Compound & System & Functional & Remark & Result \\
\hline
bilayer of H-WSTe (Te-W-S from the bottom) on WSe2 in AbA BcB stacking & sites lettered from the bottom, anions in capitals, strained to a common lattice & optB86b-vdW & not checked against measurements; sensitive to the choice of valence shells & interlayer separation measured between the facing planes of atoms 3.424 Å \\
AbC/AcB structure of antiparallel (AP) bilayer HfSe2 & under a vertical pressure of 1 GPa, sites lettered from the bottom, anions in capitals & LDA & not checked against measurements & interlayer separation measured between the facing planes of atoms 2.864 Å; electrostatic potential jump from the vacuum below to the vacuum above 122.7 mV; frequency of the shearing vibration between rigid layers 14.2 1/cm; rigid-layer breathing mode frequency 35.0 1/cm; interlayer electrostatic potential difference (top minus bottom, averaged over each layer's atoms) 100.5 mV \\
parallel bilayer of CdI2-type CaCl2 on InSe in AbbA BcA stacking & sites lettered from the bottom, anions in capitals, strained to a common lattice & LDA & not checked against measurements & interlayer separation measured between the facing planes of atoms 2.937 Å; electrostatic potential jump from the vacuum below to the vacuum above 142.8 mV; frequency of the shearing vibration between rigid layers 17.2 1/cm; rigid-layer breathing mode frequency 33.9 1/cm \\
an antiparallel bilayer of PtS2 on HfS2 in AbC AcB stacking & sites lettered from the bottom, anions in capitals, strained to a common lattice & LDA & not checked against measurements & interlayer separation measured between the facing planes of atoms 2.815 Å; electrostatic potential jump from the vacuum below to the vacuum above -48.5 mV; frequency of the shearing vibration between rigid layers 17.0 1/cm; rigid-layer breathing mode frequency 33.9 1/cm \\
bilayer 3R-WS2 with stacking sequence AbA-BcB from bottom to top & under a vertical pressure of 2 GPa, sites lettered from the bottom, anions in capitals & LDA & not checked against measurements & interlayer separation measured between the facing planes of atoms 2.744 Å; electrostatic potential jump from the vacuum below to the vacuum above -114.1 mV; frequency of the shearing vibration between rigid layers 25.8 1/cm; rigid-layer breathing mode frequency 40.9 1/cm; valence band splitting at the K point (top two bands) 135 meV; interlayer electrostatic potential difference (top minus bottom, averaged over each layer's atoms) -111.9 mV \\
bilayer of WSSe (S-W-Se from the bottom) on MoSSe (S-Mo-Se from the bottom) in AbA BaB stacking & sites lettered from the bottom, anions in capitals, strained to a common lattice & r²SCAN+rVV10 & not checked against measurements & interlayer separation measured between the facing planes of atoms 3.200 Å; electrostatic potential jump from the vacuum below to the vacuum above 1417.1 mV; frequency of the shearing vibration between rigid layers 17.3 1/cm; rigid-layer breathing mode frequency 30.7 1/cm; interlayer charge transfer (electrons moved from the lower to the upper layer) 1.28 ×10¹² cm⁻² \\
a bilayer of WSSe (Se-W-S from the bottom) on WSe2 in AbA BaB stacking & sites lettered from the bottom, anions in capitals, strained to a common lattice & rev-vdW-DF2 & not checked against measurements; sensitive to the choice of valence shells & interlayer separation measured between the facing planes of atoms 3.188 Å \\
a parallel bilayer of MoSe2 in AbA BcB stacking & at -2% biaxial strain, sites lettered from the bottom, anions in capitals & rev-vdW-DF2 & not checked against measurements; sensitive to the choice of valence shells & interlayer separation measured between the facing planes of atoms 3.195 Å \\
two-quintuple-layer α-In2Se3 slab with stacking sequence AbBcA-BaCcB and both tetrahedral sides turned away from the van der Waals gap & at -2% biaxial strain, sites lettered from the bottom, anions in capitals & rev-vdW-DF2 & not checked against measurements; a layer's own planes slip at some shifts, so it may keep its form only by symmetry; sensitive to the choice of valence shells & interlayer separation measured between the facing planes of atoms 2.983 Å \\
bilayer 3R-MoS2 with stacking sequence AbA-BcB from bottom to top & under a vertical pressure of 4 GPa, sites lettered from the bottom, anions in capitals & rev-vdW-DF2 & not checked against measurements; sensitive to the choice of valence shells & interlayer separation measured between the facing planes of atoms 2.698 Å \\
a bilayer of α-In2Se3-type Ga2S3 (fourfold side down) in AbBcA BaAcB stacking & sites lettered from the bottom, anions in capitals & LDA & not checked against measurements & interlayer separation measured between the facing planes of atoms 2.992 Å; electrostatic potential jump from the vacuum below to the vacuum above -2923.1 mV; frequency of the shearing vibration between rigid layers 16.5 1/cm; rigid-layer breathing mode frequency 28.8 1/cm \\
AbA BcB-stacked Janus bilayer WSSe (S-W-Se/Se-W-S) & sites lettered from the bottom, anions in capitals & optB86b-vdW & not checked against measurements; sensitive to the choice of valence shells & interlayer separation measured between the facing planes of atoms 3.244 Å \\
a parallel bilayer of ZrSe2 in AbC AbC stacking & sites lettered from the bottom, anions in capitals & r²SCAN+rVV10 & - & interlayer separation measured between the facing planes of atoms 3.076 Å; frequency of the shearing vibration between rigid layers 17.0 1/cm; rigid-layer breathing mode frequency 32.1 1/cm \\
a parallel bilayer of BN in Ab Bc stacking & at -4% biaxial strain, sites lettered from the bottom, anions in capitals & rev-vdW-DF2 & not checked against measurements; sensitive to the choice of valence shells & interlayer separation measured between the facing planes of atoms 3.274 Å \\
antiparallel bilayer of WSi2N4 in AbBcBbA BaAcAaB stacking & sites lettered from the bottom, anions in capitals & rev-vdW-DF2 & not checked against measurements; sensitive to the choice of valence shells & interlayer separation measured between the facing planes of atoms 2.893 Å \\
AbC/AcB structure of antiparallel (AP) bilayer SnSe2 & at -4% biaxial strain, sites lettered from the bottom, anions in capitals & optB86b-vdW & not checked against measurements; sensitive to the choice of valence shells & interlayer separation measured between the facing planes of atoms 3.043 Å \\
AbC/AcB structure of antiparallel (AP) bilayer HfS2 & at +2% biaxial strain, sites lettered from the bottom, anions in capitals & rev-vdW-DF2 & not checked against measurements; sensitive to the choice of valence shells & interlayer separation measured between the facing planes of atoms 3.030 Å \\
AbC/AcB structure of antiparallel (AP) bilayer SnS2 & at +4% biaxial strain, sites lettered from the bottom, anions in capitals & optB86b-vdW & not checked against measurements; sensitive to the choice of valence shells & interlayer separation measured between the facing planes of atoms 2.826 Å \\
bilayer of H-MoSTe (S-Mo-Te from the bottom) on WSe2 in AbA BcB stacking & sites lettered from the bottom, anions in capitals, strained to a common lattice & LDA & not checked against measurements & interlayer separation measured between the facing planes of atoms 2.873 Å; electrostatic potential jump from the vacuum below to the vacuum above 1184.4 mV; frequency of the shearing vibration between rigid layers 20.9 1/cm; rigid-layer breathing mode frequency 30.6 1/cm \\
a parallel bilayer of WSe2 in AbA BcB stacking & at +1% biaxial strain, sites lettered from the bottom, anions in capitals & r²SCAN+rVV10 & not checked against measurements & interlayer separation measured between the facing planes of atoms 3.269 Å; electrostatic potential jump from the vacuum below to the vacuum above -50.5 mV; frequency of the shearing vibration between rigid layers 14.0 1/cm; rigid-layer breathing mode frequency 24.6 1/cm; valence band splitting at the K point (top two bands) 57 meV; interlayer electrostatic potential difference (top minus bottom, averaged over each layer's atoms) -49.4 mV \\
an antiparallel bilayer of PtSe2 in AbC AcB stacking & under a vertical pressure of 4 GPa, sites lettered from the bottom, anions in capitals & LDA & not checked against measurements & interlayer separation measured between the facing planes of atoms 2.384 Å; electrostatic potential jump from the vacuum below to the vacuum above 138.7 mV; frequency of the shearing vibration between rigid layers 27.7 1/cm; rigid-layer breathing mode frequency 49.2 1/cm; interlayer electrostatic potential difference (top minus bottom, averaged over each layer's atoms) 122.0 mV \\
antiparallel bilayer of CdI2-type PbCl2 on InSe in AbbA BaC stacking & sites lettered from the bottom, anions in capitals, strained to a common lattice & LDA & not checked against measurements & interlayer separation measured between the facing planes of atoms 2.817 Å; electrostatic potential jump from the vacuum below to the vacuum above 52.1 mV; frequency of the shearing vibration between rigid layers 14.3 1/cm; rigid-layer breathing mode frequency 26.2 1/cm \\
bilayer H-MoTe2 at 0° twist with the stacking sequence AbA BcB & at +2% biaxial strain, sites lettered from the bottom, anions in capitals & optB86b-vdW & not checked against measurements; sensitive to the choice of valence shells & interlayer separation measured between the facing planes of atoms 3.389 Å \\
parallel bilayer of boron phosphide on MoS2 in AbA Bc stacking & sites lettered from the bottom, anions in capitals, strained to a common lattice & LDA & not checked against measurements & interlayer separation measured between the facing planes of atoms 3.170 Å; electrostatic potential jump from the vacuum below to the vacuum above 260.7 mV; frequency of the shearing vibration between rigid layers 31.7 1/cm; rigid-layer breathing mode frequency 60.9 1/cm \\
bilayer In2S3 in the α-In2Se3 structure with oppositely polarized layers (octahedral sides inward, AbBcA BaCcB stacking) & sites lettered from the bottom, anions in capitals & r²SCAN+rVV10 & not checked against measurements; a layer's own planes slip at some shifts, so it may keep its form only by symmetry & interlayer separation measured between the facing planes of atoms 2.986 Å; electrostatic potential jump from the vacuum below to the vacuum above -3.7 mV; frequency of the shearing vibration between rigid layers 15.3 1/cm; rigid-layer breathing mode frequency 25.8 1/cm; interlayer electrostatic potential difference (top minus bottom, averaged over each layer's atoms) -3.8 mV; interlayer charge transfer (electrons moved from the lower to the upper layer) -0.29 ×10¹² cm⁻² \\
parallel bilayer of PtS2 on H-MoTe2 in AbA BcA stacking & sites lettered from the bottom, anions in capitals, strained to a common lattice & r²SCAN+rVV10 & not checked against measurements & interlayer separation measured between the facing planes of atoms 3.153 Å; electrostatic potential jump from the vacuum below to the vacuum above -387.8 mV; frequency of the shearing vibration between rigid layers 19.2 1/cm; rigid-layer breathing mode frequency 26.4 1/cm; interlayer charge transfer (electrons moved from the lower to the upper layer) 12.49 ×10¹² cm⁻² \\